Computed values

## BaPbCl4 (P4/mmm)
HSE results
calculated energy gap: 4.28 eV

## Mg2 Si1 Zn1, film, in (010) orientation,, around 8 Å in thickness, indices relative to the ordered structure's axes, outermost Mg exchanged for Al
r²SCAN results
calculated energy gap: 0.00 eV